Computed values

When Ta3In (No. 123) is calculated with optB88-vdW, the DOS within ~0.2 eV of EF is 0.580 states/eV per atom, the average vF is 3.553 10⁵ m/s, the G_VRH is 71.39 GPa, the VRH Young's modulus is 185.7 GPa, the elastic constant C11 is 234.5 GPa and the elastic constant C12 is 140.7 GPa.
We ran LDA on Ba2TiTaO6 (No. 225) and found that its DOS within ~0.2 eV of EF is 0.205 states/eV per atom.
When LaZn2Al2 (No. 123) is calculated with HSE06, the DOS within ~0.2 eV of EF is 0.215 states/eV per atom, the G_VRH is 62.35 GPa, the VRH Young's modulus is 147.1 GPa, the elastic constant C11 is 150.5 GPa, the elastic constant C12 is 20.01 GPa and the elastic constant C13 is 52.94 GPa.
When Nb2Hf2GeSi (No. 99) (in the Nb2Ti2GeSi lattice) is calculated with HSE06, the DOS within ~0.2 eV of EF is 0.430 states/eV per atom.
We ran MS2 on MgZrPdCu (No. 216) and found that its DOS within ~0.2 eV of EF is 0.757 states/eV per atom and its average vF is 4.124 10⁵ m/s.
We ran PBEsol on Zn3Al (No. 65) (remark: doubtful) and found that its DOS within ~0.2 eV of EF is 0.268 states/eV per atom.
We ran vdW-DF3-opt1 on CuAg (No. 187) and found that its DOS within ~0.2 eV of EF is 0.306 states/eV per atom and its average vF is 11.18 10⁵ m/s.
We ran PBEsol on Rh2CuAl (No. 123) and found that its DOS within ~0.2 eV of EF is 1.000 states/eV per atom, its average vF is 2.859 10⁵ m/s, its G_VRH is 88.41 GPa, its VRH Young's modulus is 233.6 GPa, its polarization-averaged intraband plasma energy is 4.769 eV and its basal-plane Drude plasma energy ħω_p is 4.588 eV.
When ScTi3Ag4 (No. 107) (in the Zr3ScAg4 lattice) is calculated with SOGGA11, the DOS within ~0.2 eV of EF is 0.854 states/eV per atom.
We ran r2SCAN+SOC on IrIn2 (C2/m) (+1.5% biaxial strain in the (001) plane) and found that its DOS within ~0.2 eV of EF is 0.456 states/eV per atom.
We ran GFN1-xTB (tight binding) on Si5C3 (No. 38) (under an applied pressure of 12 GPa) and found that its DOS within ~0.2 eV of EF is 0.219 states/eV per atom.
We ran PBEsol+SOC on Ta4WC2N3 (P3m1) and found that its DOS within ~0.2 eV of EF is 0.269 states/eV per atom.